Computed values

| Crystal | Functional | Reaction energy ΔE for the diffusion step [eV] | Energy barrier for the hop [eV] |
|---|---|---|---|
| O migration along the O-Si⁴⁺-O path in a-SiO2 (model A, site 1, Si-O-Si angles 119° and 138°) | HSE | 0.190 | 2.36 |